First-principles data

Ru(0001) (clean surface), C atom (bonded to H and 2 C, and to 3 Ru of the surface; one of 2 alike) of intact adsorbed NiCp2, surface concentration Γ = 0.99 nm⁻² / RPBE ΔSCF on r2SCAN+rVV10 geometries (remark: not checked against measurements; partly dissociated, with a bond stretched by over 18%) / core-level C 1s binding-energy shift (relative to C bonded to 4 H in gaseous CH4, after adding the adsorbate-free surface's work function): -1.34 eV
low-cristobalite SiO2(101) with surface fluorine at an areal density of 4.9 nm⁻², C atom (in C9H17N2Zr; bonded to 3 H and N; one of 4 alike) of reacted ZrCp(NMe2)3 (split into C9H17FN2Zr (with F from the slab, with no bond to the surface) and C2H6N (on Si)), surface concentration Γ = 0.61 nm⁻² / PBEsol ΔSCF on r2SCAN+rVV10 geometries (remark: not checked against measurements; other products may be lower) / core-level C 1s binding-energy shift (relative to C bonded to 3 H and N in gaseous ZrCp(NMe2)3): 0.40 eV
hydroxylated (-111) surface of monoclinic HfO2 with 2.3 terminal and 2.3 bridging OH groups per nm², C atom (bonded to 3 H and O; C-O 1.43 Å; one of 3 alike) of intact adsorbed Ti(OMe)4, surface concentration Γ = 0.76 nm⁻² / r2SCAN ΔSCF on r2SCAN+rVV10 geometries (remark: not checked against measurements; a bond of the surface opens) / core-level C 1s binding-energy shift (relative to C bonded to 3 H and O in gaseous Ti(OMe)4): -0.12 eV / initial-state part of the C 1s shift (relative to C bonded to 3 H and O in gaseous Ti(OMe)4): 1.02 eV / final-state (screening) part of the C 1s shift (relative to C bonded to 3 H and O in gaseous Ti(OMe)4): -1.14 eV
Si(100)-(2×1), with one H on each dimer atom, C atom (in C6H14O3V; bonded to 3 H and C; one of 4 alike) of the adsorbed product of the step Si-H* + VO(OiPr)3 → Si-VO(OiPr)2* + iPrOH, coverage 0.85 per nm² / HSE06 ΔSCF on r2SCAN+rVV10 geometries (remark: not checked against measurements; the product may have lower forms) / core-level C 1s binding-energy shift (relative to C bonded to 3 H and C in gaseous VO(OiPr)3): -0.63 eV